LaRh2ZnSi in P4/nmm, neutral H interstitial, 30-atom cell / r²SCAN / largest shift of a host atom 0.157 Å
Zr2S3Se in Pmn21, sheet, 1 layer / HSEsol / electron affinity 5.18 eV
Pd5ZnBi in P4/mmm / PET-OMat-S (machine-learned potential) / volume 17.6 Å³/atom
ScHfPd6 in P63/mmc, neutral Pd vacancy (site 1 of 2), 32-atom cell / GGA-PBEsol / density of states within about 0.4 eV of the Fermi level 0.453 states/eV per atom
Mn2As, film with its surfaces parallel to the (110) planes, about 8 Å thick, with Co for the outermost Mn / GGA-PBEsol (remark: doubtful) / work function 4.84 eV
RhPt2In4 in C2/m / GGA-PBEsol / density of states within about 0.4 eV of the Fermi level 0.488 states/eV per atom
monoclinic Y6BS5 in #12 / r2SCAN+SOC (remark: doubtful: it includes the strain energy of another functional's geometry) / formation energy -2.08 eV/atom
tetragonal NaAgInGaTe4 in #82 / r²SCAN / formation energy -0.50 eV/atom
trigonal Y3AgIn3Ge2 in #157, neutral indium vacancy, 27-atom cell, from the pure elements / PET-OMat-S (machine-learned potential) / formation energy 0.70 eV
orthorhombic FrTl2F7 in #65, neutral hydrogen interstitial defect, 30-atom cell / r²SCAN / net spin moment of the cell 1 μB
monoclinic Mg7Zn2Al2 in #12 / MACE-MPA-0 (machine-learned potential) / lowest optical phonon at the zone centre (negative if imaginary) 66.04 cm⁻¹
hexagonal CaLaPt2Ni6B2 in #191, neutral nickel on the boron site, 36-atom cell / HSE (remark: doubtful: the average over energy may be far from the value at the Fermi level itself, and can even change the other way) / density of states within about 0.4 eV of the Fermi level 0.341 states/eV per atom
tetragonal IrRhCoAl3 in #99, (110) surface, 4.2 Å film / r²SCAN (remark: doubtful) / density of states within about 0.2 eV of the Fermi level 0.533 states/eV per atom
tetragonal Cs2RuCl4Br2 in #139 / AM05 / density of states within about 0.4 eV of the Fermi level 0.474 states/eV per atom / spin polarisation near the Fermi level -87.18 % / largest spin moment on one atom 1.405 μB
Co3Ga2Al in P4/mmm / WC / density of states within about 0.4 eV of the Fermi level 0.591 states/eV per atom
MnScBiFeO6 in R3 / r²SCAN / largest spin moment on one atom 3.573 μB
Sr3Cu2AgZn3 in P-62c / WC / density of states within about 0.4 eV of the Fermi level 0.585 states/eV per atom
orthorhombic Y2GeSb in #63 / GGA-PBEsol / density of states within about 0.2 eV of the Fermi level 0.351 states/eV per atom / shear modulus (Hill average) 41.03 GPa / Young's modulus (Hill average) 103.1 GPa / Poisson's ratio (Hill average) 0.256 / longitudinal speed of sound in a polycrystal 4.534 km/s / transverse speed of sound in a polycrystal 2.595 km/s
monoclinic ordered In0.4Ga0.6As in #8, neutral indium vacancy, 30-atom cell, from the pure elements / optB88-vdW (remark: doubtful: it includes the strain energy of another functional's geometry) / formation energy 2.36 eV
hexagonal Y2Co12P7 in #174, scandium dopant on an yttrium site (15-fold site), 1 in 4 / PBEsol+DMFT / largest lasting moment of a d shell in the paramagnet 0.450 μB / largest instantaneous moment of a d shell 1.470 μB
hexagonal NbPtGe in #187, (11-20) surface, 12.9 Å film / r²SCAN / work function 4.69 eV
A-type Y2O3, tungsten dopant on an yttrium site, 1 in 18 / HSE (remark: doubtful: it includes the strain energy of another functional's geometry) / substitution energy 7.20 eV
tetragonal ordered BeSe0.5Te0.5 in #122 / SevenNet-l3i5 (machine-learned potential) (remark: without LO-TO splitting) / highest zone-center phonon 495 cm-1
TiNb in P4/mmm, (110) surface, 12.1 Å film / r2SCAN+SOC / density of states within about 0.2 eV of the Fermi level 1.470 states/eV per atom
orthorhombic HfGeO4 in #18 / HSE / calculated widest gap near the Fermi level 4.956 eV / calculated gap between filled and empty levels 4.956 eV
In4Se3S in R3m, Pb substituting for In (site 1 of 4), 1 in 16 / r2SCAN+D3(BJ) / lattice constant a 4.006 Å / lattice constant c 50.30 Å / mean distance from the doped site to its 4 nearest neighbours 2.850 Å / change in volume per atom 1.378 %
Ru3B in Cmcm, (110) surface, 8.0 Å film / GGA-PBEsol / surface energy 3.76 J/m2
orthorhombic Au5Ag6Zn in #71, (001) surface, 6.0 Å film / GGA-PBEsol / work function 4.77 eV
Ti5Si3 in P63/mcm, Pt substituting for Si, 1 in 12 / TM / density of states within about 0.4 eV of the Fermi level 0.769 states/eV per atom
monoclinic MgZn7S5Se3 in #8, neutral sulfur vacancy (site 5 of 5), 32-atom cell / ωB97X / calculated widest gap near the Fermi level 6.534 eV / calculated gap between filled and empty levels 6.534 eV
Ga8P5As3 in P3m1, Ge substituting for Ga (site 2 of 8), 1 in 24 / r2SCAN+D3(BJ) (remark: doubtful) / net spin moment of the cell 0.250 μB / largest spin moment on one atom 0.039 μB
AcPtI, Br substituting for I in a sheet, 25% Br / HSE (remark: doubtful) / electron affinity 3.94 eV